DFT results

SnB$_2$TiO$_6$ (R$\bar{3}$) (under biaxial strain of -1.6% in the (11$\bar{2}$0) plane) was studied in DFT (r2SCAN), where its E(ε) − E(0) equals 4.228 meV/atom and its mean in-plane normal stress in the tension-positive convention equals -3.883 GPa.
ordered Sr$_{0.5}$Ca$_{0.5}$O (R$\bar{3}$m) ((11$\bar{2}$0) plane strained biaxially by -4.5%, remaining dimensions unchanged) was studied in rigid-ion Morse (force field), where its E(ε) − E(0) equals 50.06 meV/atom and its mean in-plane normal stress in the tension-positive convention equals -13.23 GPa.
Within DFT-PBEsol, CaSn$_2$ (P$\bar{3}$m1) (+4.5% [11$\bar{2}$0] uniaxial strain) is found to have an E(ε) − E(0) of 3.984 meV/atom and a uniaxial tensile stress (negative in compression) of 1.116 GPa.
Within MS0, LuCuO$_2$ (P6$_3$/mmc) ((10$\bar{1}$0) plane strained biaxially by -1.5%, remaining dimensions unchanged) is found to have an E(ε) − E(0) of 10.53 meV/atom and a mean in-plane normal stress in the tension-positive convention of -5.663 GPa.
CdInGaSe$_2$Te$_2$ (C2) (+2.4% [001] uniaxial strain) was studied in r2SCAN+SOC, where its E(ε) − E(0) equals 1.614 meV/atom and its uniaxial tensile stress (negative in compression) equals 0.699 GPa.
Within SCAN+rVV10, InAl$_2$NAs$_2$ (I$\bar{4}$m2) (under biaxial strain of +1% in the (001) plane) is found to have an E(ε) − E(0) of 1.595 meV/atom and a mean in-plane normal stress in the tension-positive convention of 1.425 GPa.
CdHg$_2$ZnTeS$_3$ (Amm2) (+2.25% [010]/[001] shear strain) was studied in PET-MAD-S 1.6 (machine-learned potential), where its E(ε) − E(0) equals 1.145 meV/atom and its shear stress τ equals 0.603 GPa.
Within MACE-MPA-0 (machine-learned potential), InGa$_2$N$_2$As (Imm2) (under biaxial strain of -1.5% in the (001) plane) (remark: doubtful: it relaxed to a cell whose proportions differ from the given one's by over 8%) is found to have an E(ε) − E(0) of 1.806 meV/atom and a mean in-plane normal stress in the tension-positive convention of -1.175 GPa.
Ga$_4$PAsSb$_2$ (Pmm2) (+1.5% [010] uniaxial strain, lateral dimensions fixed) was studied in SevenNet-0+D3(BJ) (machine-learned potential), where its E(ε) − E(0) equals 1.424 meV/atom and its uniaxial tensile stress (negative in compression) equals 1.206 GPa.
Within EAM (force field), Ti$_2$W (I4/mmm) (under biaxial strain of +1.5% in the (001) plane) is found to have an E(ε) − E(0) of 3.689 meV/atom and a mean in-plane normal stress in the tension-positive convention of 2.424 GPa.
Ba2GaNbO6 (Fm-3m) (+3% biaxial strain in the (111) plane, other dimensions held) was studied in optB88-vdW, where its E(ε) − E(0) equals 26.65 meV/atom and its mean in-plane normal stress in the tension-positive convention equals 9.741 GPa.
Within SevenNet-l3i5 (machine-learned potential), Ba$_2$TiMnSe$_6$ (P$\bar{3}$m1) (under biaxial strain of +2.25% in the (0001) plane) (remark: not the ground state) is found to have an E(ε) − E(0) of 5.206 meV/atom and a mean in-plane normal stress in the tension-positive convention of 1.360 GPa.
Zn$_4$SSe$_2$Te (I$\bar{4}$2m) (-2% [001] uniaxial strain) was studied in r2SCAN+rVV10+SOC, where its E(ε) − E(0) equals 1.388 meV/atom and its uniaxial tensile stress (negative in compression) equals -0.945 GPa.
Mo$_2$S$_2$SeTe (Cm) (under biaxial strain of -1% in the (100) plane) was studied in r2SCAN+D3(BJ), where its E(ε) − E(0) equals 2.923 meV/atom and its mean in-plane normal stress in the tension-positive convention equals -2.355 GPa.
Within vdW-DF, Al$_2$CO (R$\bar{3}$m) (under biaxial strain of +3% in the (11$\bar{2}$0) plane) is found to have an E(ε) − E(0) of 20.07 meV/atom and a mean in-plane normal stress in the tension-positive convention of 9.499 GPa.
Within DFT-PBEsol, Ag$_3$Tl$_2$BiO$_6$ (C2/m) (under biaxial strain of -0.8% in the (100) plane) is found to have an E(ε) − E(0) of 0.661 meV/atom and a mean in-plane normal stress in the tension-positive convention of -0.787 GPa.
InGa5Sb6 (R3) (+2% biaxial strain in the (0001) plane) was studied in PBEsol+D3, where its E(ε) − E(0) equals 8.373 meV/atom and its mean in-plane normal stress in the tension-positive convention equals 2.261 GPa.
Within vdW-DF2, AgSnSb (F$\bar{4}$3m) (+1.5% [001] uniaxial strain) is found to have an E(ε) − E(0) of 0.749 meV/atom and a uniaxial tensile stress (negative in compression) of 0.593 GPa.
Within N12, BaAu$_2$P$_4$ (Fddd) ((010) plane strained biaxially by +2%, remaining dimensions unchanged) is found to have an E(ε) − E(0) of 4.907 meV/atom and a mean in-plane normal stress in the tension-positive convention of 1.856 GPa.
Mo2IrSi3 (P4/mmm) (+3% biaxial strain in the (110) plane, other dimensions held) was studied in PET-OMat-S (machine-learned potential), where its E(ε) − E(0) equals 33.46 meV/atom and its mean in-plane normal stress in the tension-positive convention equals 11.96 GPa.
Within optB88-vdW, tetragonal scheelite BiVO$_4$ (I4$_1$/a) (under biaxial strain of -3% in the (110) plane) is found to have an E(ε) − E(0) of 15.06 meV/atom and a mean in-plane normal stress in the tension-positive convention of -6.132 GPa.
Within DFT-PBEsol, CuHg$_2$BS$_4$ (I$\bar{4}$) (+1.5% [100] uniaxial strain, lateral dimensions fixed) is found to have an E(ε) − E(0) of 1.495 meV/atom and a uniaxial tensile stress (negative in compression) of 1.688 GPa.
CdO (R3m) (+1% uniaxial strain along [0001]) was studied in DFT-PBEsol, where its E(ε) − E(0) equals 0.293 meV/atom and its uniaxial tensile stress (negative in compression) equals 0.589 GPa.
Within DFT-PBEsol, Sn3GeSi (R3m) (+1.8% shear strain between [1-100] and [0001]) is found to have an E(ε) − E(0) of 0.795 meV/atom and a shear stress τ of 0.474 GPa.
Within DFT-PBEsol, Al5P2AsSb2 (R3m) (-1% biaxial strain in the (0001) plane) is found to have an E(ε) − E(0) of 2.199 meV/atom and a mean in-plane normal stress in the tension-positive convention of -1.475 GPa.
K$_2$SeI$_4$ (I4/mmm) (+3.38% [001]/[110] shear strain) was studied in DFT-PBEsol, where its E(ε) − E(0) equals 0.594 meV/atom and its shear stress τ equals 0.136 GPa.
Within DFT (r2SCAN), AuIn$_2$ (Fm$\bar{3}$m) (+1.6% [111] uniaxial strain) (remark: doubtful) is found to have an E(ε) − E(0) of 0.327 meV/atom.
M'-LuTaO$_4$ (under biaxial strain of -2.4% in the (100) plane) was studied in PET-OMat-S (machine-learned potential), where its E(ε) − E(0) equals 7.102 meV/atom and its mean in-plane normal stress in the tension-positive convention equals -3.680 GPa.
Within DFT (r2SCAN), KAsF$_4$ (C2) (under biaxial strain of +1.5% in the (001) plane) is found to have an E(ε) − E(0) of 0.702 meV/atom and a mean in-plane normal stress in the tension-positive convention of 0.430 GPa.
MgIn2Se4 (I-42m) (+0.8% biaxial strain in the (110) plane) was studied in DFT-PBEsol, where its E(ε) − E(0) equals 0.734 meV/atom and its mean in-plane normal stress in the tension-positive convention equals 0.524 GPa.
Within DFT-PBEsol, Cs$_2$KRbCa$_4$Sb$_4$ (I4mm) (-1% [100] uniaxial strain) is found to have an E(ε) − E(0) of 0.397 meV/atom and a uniaxial tensile stress (negative in compression) of -0.317 GPa.
Within Stillinger-Weber (force field), Cd$_2$HgZnSe$_4$ (Cm) (under biaxial strain of -0.8% in the (001) plane) is found to have an E(ε) − E(0) of 1.036 meV/atom and a mean in-plane normal stress in the tension-positive convention of -0.783 GPa.